crystal & symmetry & theory & Im ε_inter at ħω = 0.5 eV & Im ε_inter at ħω = 0.75 eV & Im ε_inter at ħω = 1 eV & Im ε_inter at ħω = 1.25 eV & Im ε_inter at ħω = 1.5 eV & Im ε_inter at ħω = 2 eV \\
\hline
Sc3Ga4Al2 & C2/m, No. 12 & r²SCAN & 58 & 36 & 31 & 31 & 28 & 23 \\